Computed values

| Crystal | Symmetry | System | Method | Remark | Substitutional energy [eV] |
|---|---|---|---|---|---|
| Ti₂VFe | P4/mmm, tetragonal | tantalum substitutional on vanadium, 1 in 8 | DFT (LDA) | doubtful: it includes the strain energy of another functional's geometry | 0.0 |
| Ga2Al2As3Sb | Cm | Ge substituting for Sb (site 2 of 2), 1 in 6 | r²SCAN+D3(BJ)-ATM | - | 0.4 |
| Hf₂PdCu | P4/mmm, tetragonal | molybdenum substitutional on hafnium, 1 in 16 | DFT-PBEsol | - | 1.1 |
| C15 TaCo₂ | Fd-3m, cubic | chromium substitutional on tantalum, 1 in 8 | DFT-PBEsol | - | 1.1 |
| SrIrGaO6 | P312 | Zn substituting for Ga, 1 in 6 | DFT-r2SCAN | - | 2.5 |
| Pb₂Sn₂Se₃Te | Pmmm, orthorhombic | bismuth substitutional on tin, 1 in 8 | DFT (LDA) | doubtful: it includes the strain energy of another functional's geometry | 0.6 |
| alpha-Sn | Fd-3m, cubic | substitutional lutetium, 1 in 32 | DFT-HSE06 | doubtful | 0.9 |
| Rb₂FeSe₂O₆ | R-3m, rhombohedral | silver substitutional on iron, 1 in 4 | BEEF-vdW | doubtful: it includes the strain energy of another functional's geometry | 0.3 |